DFT results

rutile-type TiO2 with 2 substitutional Al on the Ti sublattice and 1 vacancy on the O sublattice per 8-formula-unit cell (single-domain (101) film held at +1% biaxial strain, 0 K, fixed cell, most favorable configuration found, space group P1, ideal rutile coordinate system) was studied in r2SCAN+rVV10 with PBEsol's Born charges and ε∞ (remark: this method missed its lab check; r2SCAN+rVV10 missed a lab check of how strain shifts anatase's soft mode; undoped rutile TiO2 comes out much too soft), where its polarization induced by 1 MV/cm (normal to the film, in the softer sense) equals 5.29 μC/cm² and its energy density stored at 1 MV/cm (normal to the film, in the softer sense) equals 2.62 J/cm³.
perovskite SrTiO3 with 1 Zr for Ti in 4 formula units ((110) film at -2% biaxial strain, space group P1, pseudocubic axes a ≤ b, single domain at 0 K and fixed strain) was studied in DFT-LDA (remark: the same calculation in r2SCAN+rVV10 missed its lab check; for one orientation of the dopants; seems to include a switch that may be irreversible; the cell is polar, so this may be a frozen ferroelectric's response; r2SCAN+rVV10 missed a lab check of how strain shifts anatase's soft mode; omits the quantum motion that keeps real SrTiO3 non-polar), where its polarization induced by 1 MV/cm (normal to the film, in the softer sense) equals 28.59 μC/cm² and its energy density stored at 1 MV/cm (normal to the film, in the softer sense) equals 3.00 J/cm³.
Within r2SCAN+rVV10 with PBEsol's Born charges and ε∞, a rutile cell of 8 TiO2 formula units in which germanium replaces 1 of the titanium atoms ((101) film coherently strained to SnO2, space group P1, axes of the ideal rutile cell, single domain at 0 K and constant strain) (remark: this method missed its lab check; the cell is polar, so this may be a frozen ferroelectric's response; r2SCAN+rVV10 missed a lab check of how strain shifts anatase's soft mode; undoped rutile TiO2 comes out much too soft) is found to have a polarization induced by 1 MV/cm (normal to the film, in the softer sense) of 6.39 μC/cm² and an energy density stored at 1 MV/cm (normal to the film, in the softer sense) of 3.25 J/cm³.
Within r2SCAN+rVV10 with PBEsol's Born charges and ε∞, rock-salt MgO with 2 Be for Mg in 16 formula units (one quasi-random cell, (111) film clamped to the lattice of NbN, space group P1, pseudocubic axes a ≤ b ≤ c, single domain at 0 K and fixed strain) (remark: not checked against measurements; r2SCAN+rVV10 missed a lab check of how strain shifts anatase's soft mode; r2SCAN+rVV10 misses the rise in permittivity seen in real (Be,Mg)O films) is found to have a polarization induced by 1 MV/cm (normal to the film, in the softer sense) of 0.99 μC/cm² and an energy density stored at 1 MV/cm (normal to the film, in the softer sense) of 0.50 J/cm³.
rutile TiO2 with 1 Al for Ti and 1 interstitial H in 8 formula units (lowest arrangement found, (110) film clamped to the lattice of MoO2, space group P1, the ideal rutile cell's axes a ≤ b, single domain at 0 K and fixed strain) was studied in GGA-PBEsol (remark: the same calculation in r2SCAN+rVV10 missed its lab check; r2SCAN+rVV10 missed a lab check of how strain shifts anatase's soft mode; undoped rutile TiO2 comes out much too soft), where its polarization induced by 1 MV/cm (normal to the film, in the softer sense) equals 5.25 μC/cm² and its energy density stored at 1 MV/cm (normal to the film, in the softer sense) equals 2.72 J/cm³.
a perovskite cell of 4 SrTiO3 units with 1 of its strontium atoms replaced by barium ((001) film at -2% biaxial strain, space group Cmm2, pseudocubic axes a ≤ b, single domain at 0 K and fixed strain) was studied in DFT-LDA (remark: the same calculation in r2SCAN+rVV10 missed its lab check; for one orientation of the dopants; the cell is polar, so this may be a frozen ferroelectric's response; r2SCAN+rVV10 missed a lab check of how strain shifts anatase's soft mode; omits the quantum motion that keeps real SrTiO3 non-polar), where its polarization induced by 1 MV/cm (normal to the film, in the softer sense) equals 6.44 μC/cm² and its energy density stored at 1 MV/cm (normal to the film, in the softer sense) equals 3.51 J/cm³.
Within DFT-LDA, rutile TiO2 with 2 La for Ti and 1 O vacancy in 8 formula units (lowest arrangement found, (001) film at -2% biaxial strain, space group P1, the ideal rutile cell's axes a ≤ b, single domain at 0 K and fixed strain) (remark: the same calculation in r2SCAN+rVV10 missed its lab check; the rutile cell is partly reconstructed; r2SCAN+rVV10 missed a lab check of how strain shifts anatase's soft mode; undoped rutile TiO2 comes out much too soft) is found to have a polarization induced by 1 MV/cm (normal to the film, in the softer sense) of 2.04 μC/cm² and an energy density stored at 1 MV/cm (normal to the film, in the softer sense) of 1.02 J/cm³.
NaCl-type MgO with 1 Be substituted for Mg per 16 formula units ((001) film at +2% biaxial strain, space group Cm, pseudocubic axes a ≤ b, single domain at 0 K and fixed strain) was studied in DFT-LDA (remark: not checked against measurements; r2SCAN+rVV10 missed a lab check of how strain shifts anatase's soft mode; r2SCAN+rVV10 misses the rise in permittivity seen in real (Be,Mg)O films), where its polarization induced by 1 MV/cm (normal to the film, in the softer sense) equals 0.69 μC/cm² and its energy density stored at 1 MV/cm (normal to the film, in the softer sense) equals 0.35 J/cm³.